DFT results

TiGeTe4 (space group Cmc21) by DFT-HSE06 -> calculated band gap 0.7 eV
Mn3As2 (space group #164) by DFT-HSE06 -> calculated band gap 0.6 eV
Ba2MgOsO6 (space group #225) by DFT-r2SCAN -> calculated band gap 0.0 eV
PbCdF6 (space group #148) by DFT-HSE06 -> calculated band gap 4.3 eV
Li2ZnSiTe4 (space group #121) by HSE06 with spin-orbit coupling -> calculated band gap 1.6 eV
CaPt3As (space group #107) by DFT-r2SCAN -> calculated band gap 0.0 eV
Pb2GaF7 (space group Fm-3m) by DFT-HSE06 -> calculated band gap 1.2 eV
MgGeTe2 (space group #166) by DFT-HSE06 -> calculated band gap 0.6 eV
zincblende LiCl by r²SCAN+rVV10 -> calculated band gap 6.7 eV; vs measured: LiCl (Fm-3m): band gap 9.33 eV
Li4RuRhSi3 (space group #44) by DFT-r2SCAN -> calculated band gap 0.0 eV
Ba2CuHg (space group R3m) by DFT-r2SCAN -> calculated band gap 0.0 eV
Cu2ZrTeI4 (space group #87) by r²SCAN+rVV10 -> calculated band gap 0.5 eV